First-principles data

tetragonal P42/nmc ZrO2 with Ga substituting 6.25% of the cation sites and charge-compensating vacancies on 1.56% of the O sites, Zr30Ga2O63 SQS supercell, one configuration, matched to the polar phase's (111) plane at +2% biaxial strain, own lowest-energy orientation by r2SCAN (remark: the same calculation in r2SCAN+rVV10 missed its lab check; the tetragonal cell is distorted, and is tetragonal only on average) → energy relative to the polar Pca21 film -1.2 meV per formula unit
polar o-ZrO2 with 6.25% of the cations replaced by Sn, Zr30Sn2O64 SQS supercell, one configuration, matched to the polar phase's (111) plane at 0% biaxial strain, own lowest-energy orientation by LDA (remark: not checked against measurements) → energy relative to the polar Pca21 film 0.0 meV per formula unit
Ce:ZrO2 in the antipolar Pbca phase, 12.5 cation% Ce, Zr28Ce4O64 SQS supercell, one configuration, matched to the polar phase's (001) plane at 0% biaxial strain, own lowest-energy orientation by PBEsol (remark: not checked against measurements) → energy relative to the polar Pca21 film -1.2 meV per formula unit
Ti:Hf0.5Zr0.5O2 in the antipolar Pbca phase, 12.5 cation% Ti, Hf14Zr14Ti4O64 SQS supercell, one configuration, matched to the polar phase's (001) plane at 0% biaxial strain, own lowest-energy orientation by PBEsol (remark: not checked against measurements) → energy relative to the polar Pca21 film -7.0 meV per formula unit
polar orthorhombic (Pca21) HfO2, in-plane cell vectors of the polar phase's (101) plane scaled by +3% biaxial strain, own orientation of lowest energy by r2SCAN (remark: not checked against measurements) → energy relative to the polar Pca21 film 0.0 meV per formula unit
polar orthorhombic (Pca21) HfO2 with Nd on 6.25% of the cation sites and compensating vacancies on 1.56% of the O sites, Hf30Nd2O63 SQS supercell, one configuration, matched to the polar phase's (111) plane at 0% biaxial strain, own lowest-energy orientation by r²SCAN+rVV10 (remark: not checked against measurements) → energy relative to the polar Pca21 film 0.0 meV per formula unit
tetragonal P42/nmc Hf0.5Zr0.5O2 with La substituting 12.5% of the cation sites and charge-compensating vacancies on 3.12% of the O sites, Hf14Zr14La4O62 SQS supercell, one configuration, matched to the polar phase's (111) plane at 0% biaxial strain, own lowest-energy orientation by r²SCAN+rVV10 (remark: this method missed its lab check; the tetragonal cell is distorted, and is tetragonal only on average) → energy relative to the polar Pca21 film -29.9 meV per formula unit
N-doped antipolar Pbca ZrO2 (3.12% of anion sites) with charge-compensating vacancies on 1.56% of the O sites, Zr32O61N2 supercell in its lowest-energy orientation, clamped to the -2% biaxially strained (111) plane of the polar phase by r²SCAN+rVV10 (remark: not checked against measurements) → energy relative to the polar Pca21 film -13.1 meV per formula unit
antipolar orthorhombic (Pbca) HfO2 with Y on 12.5% of the cation sites and compensating vacancies on 3.12% of the O sites, clamped to the polar phase's (001) plane at +2% biaxial strain, in its own lowest orientation, one quasi-random Hf28Y4O62 cell by HSE06 on r²SCAN+rVV10 geometries (remark: not checked against measurements) → energy relative to the polar Pca21 film -11.4 meV per formula unit
tetragonal (P42/nmc) Hf0.5Zr0.5O2, clamped to the polar phase's (101) plane at +3% biaxial strain, in its own lowest orientation, one quasi-random Hf16Zr16O64 cell by r²SCAN+rVV10 (remark: this method missed its lab check; the tetragonal cell is distorted, and is tetragonal only on average) → energy relative to the polar Pca21 film 11.9 meV per formula unit
polar orthorhombic (Pca21) Hf0.5Zr0.5O2 with Er on 6.25% of the cation sites and compensating vacancies on 1.56% of the O sites, Hf15Zr15Er2O63 SQS supercell, one configuration, matched to the polar phase's (111) plane at 0% biaxial strain, own lowest-energy orientation by r²SCAN+rVV10 (remark: not checked against measurements) → energy relative to the polar Pca21 film 0.0 meV per formula unit
antipolar orthorhombic Pbca Hf0.5Zr0.5O2 with a magnesium cation fraction of 6.25% and a compensating oxygen-vacancy concentration of 3.12% of O sites, Hf15Zr15Mg2O62 SQS supercell, one configuration, matched to the polar phase's (001) plane at +2% biaxial strain, own lowest-energy orientation by PBEsol (remark: not checked against measurements) → energy relative to the polar Pca21 film -19.5 meV per formula unit
HfO2 in the tetragonal P42/nmc phase with 12.5% titanium substitution on the cation sublattice, Hf28Ti4O64 SQS supercell, one configuration, matched to the polar phase's (001) plane at -2% biaxial strain, own lowest-energy orientation by HSE06 on r²SCAN+rVV10 geometries (remark: the same calculation in r2SCAN+rVV10 missed its lab check; the tetragonal cell is distorted, and is tetragonal only on average) → energy relative to the polar Pca21 film -2.7 meV per formula unit
polar orthorhombic (Pca21) Hf0.5Zr0.5O2 with Sr on 3.12% of the cation sites and compensating vacancies on 1.56% of the O sites, Zr16Hf15SrO63 SQS supercell, one configuration, matched to the polar phase's (001) plane at -2% biaxial strain, own lowest-energy orientation by PBEsol (remark: not checked against measurements) → energy relative to the polar Pca21 film -23.2 meV per formula unit
tetragonal (P42/nmc) HfO2 with Ca on 6.25% of the cation sites and compensating vacancies on 3.12% of the O sites, clamped to the polar phase's (111) plane at 0% biaxial strain, in its own lowest orientation, one quasi-random Hf30Ca2O62 cell by PBEsol (remark: the same calculation in r2SCAN+rVV10 missed its lab check; the tetragonal cell is distorted, and is tetragonal only on average) → energy relative to the polar Pca21 film -10.9 meV per formula unit
monoclinic (P21/c) HfO2 with Y on 6.25% of the cation sites and compensating vacancies on 1.56% of the O sites, clamped to the polar phase's (001) plane at +2% biaxial strain, in its own lowest orientation, one quasi-random Hf30Y2O63 cell by HSE06 on r²SCAN+rVV10 geometries (remark: not checked against measurements) → energy relative to the polar Pca21 film -82.6 meV per formula unit
polar o-Hf0.5Zr0.5O2 with 12.5% of the cations replaced by Ce, Hf14Zr14Ce4O64 SQS supercell, one configuration, matched to the polar phase's (001) plane at -2% biaxial strain, own lowest-energy orientation by LDA (remark: not checked against measurements) → energy relative to the polar Pca21 film -24.4 meV per formula unit
Ce:HfO2 in the antipolar Pbca phase, 12.5 cation% Ce, Hf28Ce4O64 SQS supercell, one configuration, matched to the polar phase's (001) plane at 0% biaxial strain, own lowest-energy orientation by r2SCAN (remark: not checked against measurements) → energy relative to the polar Pca21 film -3.9 meV per formula unit
antipolar orthorhombic Pbca ZrO2 with a strontium cation fraction of 6.25% and a compensating oxygen-vacancy concentration of 3.12% of O sites, Zr30Sr2O62 SQS supercell, one configuration, matched to the polar phase's (001) plane at -2% biaxial strain, own lowest-energy orientation by HSE06 on r²SCAN+rVV10 geometries (remark: not checked against measurements) → energy relative to the polar Pca21 film -47.9 meV per formula unit
baddeleyite-type (P21/c) Hf0.5Zr0.5O2 with 1.56% of O sites left empty and no charge compensation of the vacancies, Hf16Zr16O63 SQS supercell, one configuration, matched to the polar phase's (111) plane at 0% biaxial strain, own lowest-energy orientation by r²SCAN+rVV10 (remark: not checked against measurements; the monoclinic phase is strongly distorted) → energy relative to the polar Pca21 film 52.0 meV per formula unit
polar orthorhombic (Pca21) Hf0.5Zr0.5O2 with Gd on 12.5% of the cation sites and compensating vacancies on 3.12% of the O sites, Hf14Zr14Gd4O62 SQS supercell, one configuration, matched to the polar phase's (111) plane at 0% biaxial strain, own lowest-energy orientation by HSE06 on r²SCAN+rVV10 geometries (remark: not checked against measurements) → energy relative to the polar Pca21 film 0.0 meV per formula unit
polar orthorhombic (Pca21) HfO2 with Ba on 6.25% of the cation sites and compensating vacancies on 3.12% of the O sites, Hf30Ba2O62 SQS supercell, one configuration, matched to the polar phase's (111) plane at +2% biaxial strain, own lowest-energy orientation by r²SCAN+rVV10 (remark: not checked against measurements) → energy relative to the polar Pca21 film 0.0 meV per formula unit